compound; symmetry; theory; remark; result
FeUSi₂; Immm, #71; r2SCAN; the magnetic order is undecided; "largest atomic moment 2.18 μB; magnetisation 0.19 T; size of the spin polarisation at Fermi level 40 %"
bismuth chromite; Pnma, #62; r2SCAN+U; -; calculated least direct gap 1.90 eV